Calculated properties

Q: What does r2SCAN meta-GGA give for the C11b WSi2(110) / 4 atomic planes of hcp Ru(0001) / C11b WSi2(110) junction (listed bottom to top, 1:3:1 surface-cell match, strain ≤ 2.5%, close-packed rows parallel) (remark: an idealized interface; a lower structure may exist)?
A: The sum of net atomic Bader charges in the bottom WSi$_2$ per unit area is 3.7 e/nm², the ruthenium net Bader charge per unit area is -7.5 e/nm² and the net Bader charge per unit area on the top WSi$_2$ is 3.7 e/nm².